We ran B2GP-PLYP-D3(BJ)//ωB97X-D3(BJ) on the gas-phase EI fragmentation pathway XeF₄ + e⁻ → XeF₃ + F⁺ + 2e⁻ (remark: not checked against measurements) and found that its thermochemical threshold at 0 K is 19.70 eV. We ran r²SCAN+rVV10 on a free-standing (010) film of 5 cation layers cut from polar orthorhombic (Pca21) ZrO2 (polar axis c, bare) (remark: not checked against measurements) and found that its polymorph energy of the bulk from which the slab was cut, measured from the monoclinic (P21/c) bulk is 34.8 meV per cation. When dissociative electron attachment to gas-phase IrO₂H₂ yielding O⁻ and Ir(O)H₂ is calculated with ωB97M-V//ωB97X-D3(BJ) (remark: not checked against measurements; unsure, as CCSD(T) disagrees), the thermochemical threshold at 0 K is 3.09 eV. When a two-atom system of uncharged Ti and Xe in free space (lowest electronic state found, relative to the separate atoms) is calculated with scalar-relativistic LDA (remark: not checked against measurements), the interatomic potential at 1.2 Å is 82.24 eV, the interatomic potential at 1.3 Å is 56.95 eV, the interatomic potential at 1.4 Å is 39.56 eV, the interatomic potential at 1.5 Å is 27.24 eV, the interatomic potential at 1.6 Å is 18.66 eV and the interatomic potential at 1.8 Å is 8.537 eV. When gaseous SiHMeCl⁻ (singlet, anion of: chlorohydrido(methyl)silicon) is calculated with ωB97X-D3(BJ), the zero-point energy is 1.220 eV, the lowest vibrational frequency in the harmonic approximation is 176 cm⁻¹ and the highest ν_harm is 3105 cm⁻¹. We ran rev-vdW-DF2//r²SCAN+rVV10 on the reaction Cu* + HCl(g) + PMe3(g) → CuCl(PMe3)(g) + 0.5 H2(g) at the added Cu atom (originally bonded to 3 Cu) on Cu(111) with an adatom (1.37 nm² cell) (remark: not checked against measurements) and found that its ΔE_rxn per atom removed (overall reaction) is -1.14 eV. When interstitial Cu in zinc-blende BP (F-43m) (charge +1, no free-carrier scattering, 1e20 defects/cm³, 300 K, relaxation-time approximation) is calculated with r²SCAN + T-matrix and Boltzmann transport (remark: this method missed its lab check on dopants that give free carriers), the frequency up to which the spectral thermal conductivity integrates to 50% of κ_lat is 6.3 THz and the cutoff phonon mean free path for 50% accumulation of κ_lat is 110 nm. We ran transition-state theory on rev-vdW-DF2//r²SCAN+rVV10 on the etch step (*Si)SiF3 → *SiF + SiF2(g) (SiF2 leaving; once the site has reacted with 2 F2) on Si(111) whose top-layer Si atoms each carry one F (1.15 nm² cell) (remark: r2SCAN+rVV10 missed its lab check on barriers; an adsorbed atom starts beneath the surface; the products lie above the transition state; the saddle may be that of another motion) and found that its log10 of the rate constant of the barrier-crossing step at 25 °C, with k in s⁻¹ is -14.8, its log10 of the rate constant of the barrier-crossing step at 250 °C, with k in s⁻¹ is -2.7 and its log10 of the rate constant of the barrier-crossing step at 600 °C, with k in s⁻¹ is 3.8. When tetragonal (P42/nmc) ZrO2 with Ca on 3.12% of the cation sites and compensating vacancies on 1.56% of the O sites (clamped to the polar phase's (001) plane at +1% biaxial strain, in its own lowest orientation, one quasi-random Zr31CaO63 cell) is calculated with HSE06 on r²SCAN+rVV10 geometries (remark: the same calculation in r2SCAN+rVV10 missed its lab check), the total energy relative to the ferroelectric orthorhombic (Pca2_1) film is 30.5 meV per formula unit. When a Si atom (in a molecule with no bond to the surface; bonded to 2 H and 2 N) of intact adsorbed SiH2(NHtBu)2 on (101)-oriented α-cristobalite SiO₂ with a single-silanol surface concentration of 4.9 × 10¹⁴ cm⁻² (coverage 0.61 per nm²) is calculated with r²SCAN+rVV10, the distance from Si to its nearest bonded H neighbour is 1.47 Å, the Si-H bond length (max) is 1.48 Å, the distance from Si to its nearest bonded N neighbour is 1.73 Å, the Si-N bond length (max) is 1.76 Å and the Δz above the uppermost heavy atom of the adsorbate-free surface is 1.9 Å. When the gas-phase reaction CoCp(C2H4)2 + H2 → CoH(C2H4)2 + CpH is calculated with transition-state theory on ωB97M-V//PBE0-D3(BJ) (remark: not checked against measurements; spin-contaminated; the products need a change of spin; oxidative addition wasn't searched), the log10 of the pseudo-first-order rate constant in s⁻¹ at 100 Pa of co-reactant and 200 °C is -19.3, the log10 of the pseudo-first-order rate constant in s⁻¹ at 100 Pa of co-reactant and 300 °C is -15.1 and the log10 of the pseudo-first-order rate constant in s⁻¹ at 100 Pa of co-reactant and 400 °C is -12.1. When the reaction MoF6 → MoF5* + F* at a full inhibitor layer of bis(dimethylamino)dimethylsilane (bound by SiMe2(NMe2)2 + H* → SiC4H12N* + C2H7N; 1.8 per nm²) on a-Al₂O₃ with an OH site density of 7.2 sites/nm² (1.11 nm² cell) is calculated with r²SCAN+rVV10 (remark: not checked against measurements; in the adsorbed product the ligand only bridges to the surface; one patch of a glass that a learned potential made; other bonds change too; the slab has a lower form), the ΔE_rxn (separated reactants → adsorbed products) is -2.53 eV. When the reaction Ir(MeCp)* → Ir(cyclo[C(CH2)CHCHCHCH])* + H* on Ir(211) is calculated with rev-vdW-DF2, the breaking C-H bond distance at the TS is 1.41 Å, the TS imaginary mode frequency with a frozen slab (absolute value) is 846 cm⁻¹, the Bader charge on the adsorbate in the transition state (net) is 0.27 e and the zero-point energy correction to the forward activation energy is -0.15 eV. We ran hybrid DFT (HSE06) on a-HfO₂/a-SiO₂ interface with a nearby oxygen vacancy (1.5 Å into the amorphous SiO2 from interface 1, total charge +2, reaction: H in the O vacancy + H on a nearby anion → the vacancy + H2) (remark: one path at one site in one model; the reactants have a lower arrangement; not checked against measurements) and found that its ΔE_rxn is -0.15 eV. We ran transition-state theory on r²SCAN+rVV10 on the reaction [C6H5N]H* + Ru(EtCp)(dmpd) → [C6H5N]Ru(EtCp)* + Hdmpd (Ru(EtCp)(dmpd) = (2,4-dimethylpentadienyl)(ethylcyclopentadienyl)ruthenium) at a full inhibitor layer of aniline (bound by aniline → C6H6N* + ½ H2; 4.5 per nm²), less one molecule per cell, on bare TiN(100) (1.78 nm² cell, gas at 10 Pa) (remark: not checked against measurements; from a constrained structure, not a true saddle; its electronic state is in doubt; with estimated vibrations) and found that its log10 A (s⁻¹), reaction from the adsorbed state, 250 °C is 13.6 and its log10 of the forward rate constant from the adsorbed state (s⁻¹) at 250 °C is -32.9. When a cadmium atom occupying an aluminum lattice site (CdAl) in wurtzite aluminum nitride (net spin 1 μB at charge 0 and 0 μB at charge -1) is calculated with HISS (remark: this method missed its lab check), the acceptor level (0/-) above E_v is 1.35 eV and the acceptor level (0/-) below E_c is 5.27 eV.